HSE06 run on an N vacancy near the interface of amorphous Al2O3 on amorphous Si3N4, 1.2 Å into the amorphous Si3N4 from interface 2, at a site bonded to 3 Si (remark: one site in one model; a metastable level; the defect moves or rebonds away from this site; this method missed its lab check) finished: E(+1/0) − EV, with EV of amorphous Si₃N₄ = 2.46 eV, Ec − E(+1/0), amorphous Si₃N₄ = 1.99 eV, E(+1/0) − EV, with EV of amorphous Al₂O₃ = 4.59 eV, Ec − E(+1/0), amorphous Al₂O₃ = 0.84 eV, E(0/-1) − EV, with EV of amorphous Si₃N₄ = 2.16 eV, Ec − E(0/-1), amorphous Si₃N₄ = 2.29 eV
r2SCAN run on Si dangling bond (backed by three N) after S addition, near the SiO₂/Si₃N₄ interface, 6.8 Å from interface 1 on the amorphous Si₃N₄ side (remark: one site in one model; a metastable level in HSE06; a lower structure may be missing; the passivant also bonds to other atoms; its rebonding leaves an atom further out short of a bond; the same calculation in HSE06 missed its lab check) finished: E(+1/0) − EV, with EV of amorphous Si₃N₄ = 1.90 eV, E(0/-1) − EV, with EV of amorphous Si₃N₄ = 1.26 eV